DFT results

formula & symmetry & system & functional & result & lab value \\
\hline
cubic BaF2 & Fm-3m & - & r2SCAN+rVV10 & calculated energy gap 7.30 eV & band gap = 10.6 eV \\
C: diamond with 3 C removed, in charge state −1, structure 22f734 & - & - & our DFT code (PBEsol) & E − E$_{start}$ -1.66 eV & - \\
InSe$_2$Y & R$\bar{3}$m, no. 166 & - & r2SCAN meta-GGA & ion-clamped dielectric constant 8.28; lowest optical phonon frequency at Γ 42 cm^-1; highest Γ-point phonon frequency including LO–TO splitting 227 cm^-1 & - \\
crystal of WSe$_2$ with tantalum doping of 10^17.1 per cm³, thermally annealed at 425 °C following 600 °C growth at anion share 0.3 under hydrogen at 10^−3.5 bar & - & - & our DFT code (r2SCAN) & log₁₀(p/cm⁻³) 16.99; thermodynamic supersaturation -1.11 eV & - \\
AcBeSi & I41md & (112) surface & r2SCAN meta-GGA & specific surface energy 0.98 J m-2 & - \\
Lu3Si5 on Si, doped to 3 × 10²⁰ cm⁻³ & - & - & VASP (PBE) & electron SBH -0.00183 eV; depth of the Fermi level E$_F$ inside the slab's energy bands 0.0018 eV; log10 of the n-type specific contact resistance -9.40 Ω cm²; log₁₀ ρ$_c$ (p-type) -8.39 Ω cm² & - \\
CoCu$_4$La & Cmmm, no. 65 & - & r2SCAN meta-GGA & ρ 8.18 g/cm³; formation energy ΔE$_{cp}$ relative to the most competing phases 58 meV/atom; cohesive energy E$_c$ 4.11 eV per atom; DOS at the Fermi level 0.54 per eV per atom & - \\
NdB3O6 & C2/c & - & r2SCAN meta-GGA & ε$_{STH}$ − ε$_{VBM}$ 1.94 eV; E$_{ST}$ (hole) 0.61 eV & - \\